Simulation summary

Q: What does r²SCAN give for cubic Y3ScCu4 (space group Im-3m)?
A: The compression modulus is 79 GPa.

Task: estimate the LDA result for cubic AlIn3N4 (space group P-43m).
Answer: compression modulus 158 GPa

Task: estimate the r²SCAN result for cubic CsNbO3 (space group Pm-3m).
Answer: compression modulus 182 GPa

Q: What does MACE-MPA-0 (machine-learned potential) give for monoclinic In4GaAs3Sb2 (space group Cm)?
A: The compression modulus is 46 GPa.

Task: estimate the GGA-PBEsol result for LiCa3MgB3N6 (space group R-3m).
Answer: compression modulus 95 GPa

Task: estimate the PET-OMAD-S (machine-learned potential) result for monoclinic YScIn2N4 (space group C2/m).
Answer: compression modulus 173 GPa

Q: What does PET-OMat-S (machine-learned potential) give for Ag2InGaTe4 (space group I-4)?
A: The compression modulus is 38 GPa.

Task: estimate the GGA-PBEsol result for tetragonal KNa5Au2O2 (space group I4/mmm).
Answer: compression modulus 32 GPa

Task: estimate the GGA-PBE result for TiMoN2 (space group P-3m1).
Answer: compression modulus 312 GPa

Task: estimate the PET-MAD-S 1.6 (machine-learned potential) result for cubic CsCdCl3.
Answer: compression modulus 34 GPa

Q: What does PET-OMAD-S (machine-learned potential) give for cubic Sr3CaPb12 (space group Im-3m)?
A: The compression modulus is 38 GPa.

Q: What does rev-vdW-DF2 give for CsRbCd2Br6 (space group Fm-3m)?
A: The compression modulus is 28 GPa.

Task: estimate the SevenNet-0 (machine-learned potential) result for hexagonal Nb2CO (space group P-6m2).
Answer: compression modulus 243 GPa

Task: estimate the PBE+D3(BJ) result for Mo4S7Se (space group P3m1).
Answer: compression modulus 61 GPa

Task: estimate the SevenNet-0 (machine-learned potential) result for rhombohedral MgZnSe2 (space group R3m).
Answer: compression modulus 51 GPa

Q: What does GGA-PBEsol give for L12 PdPt3?
A: The compression modulus is 269 GPa.

Q: What does GFN1-xTB (tight binding) give for monoclinic Nb2Mo2Se3S3 (space group Pm)?
A: The compression modulus is 65 GPa.

Q: What does PET-MAD-S 1.6+D3(BJ) (machine-learned potential) give for rhombohedral Ga5P2As2Sb (space group R3m)?
A: The compression modulus is 67 GPa.

Q: What does PBE+D3(BJ) give for cubic Sr6SnPbO2 (space group Fm-3m)?
A: The compression modulus is 48 GPa.

Task: estimate the PET-MAD-S 1.6 (machine-learned potential) result for zinc-blende GaAs (space group F-43m).
Answer: compression modulus 63 GPa
Measurements on it find a bulk modulus of 74.8 GPa (zincblende).

Task: estimate the PET-OMat-S (machine-learned potential) result for WMoGe2Si2 (space group P4mm).
Answer: compression modulus 182 GPa

Q: What does GGA-PBEsol give for trigonal ScNi2Al3 (space group P-3m1)?
A: The compression modulus is 121 GPa.

Q: What does SevenNet-0 (machine-learned potential) give for trigonal Cu2InAlO4 (space group P-3m1)?
A: The compression modulus is 139 GPa.

Q: What does SevenNet-0 (machine-learned potential) give for monoclinic RuNiGeSi (space group P2_1)?
A: The compression modulus is 150 GPa.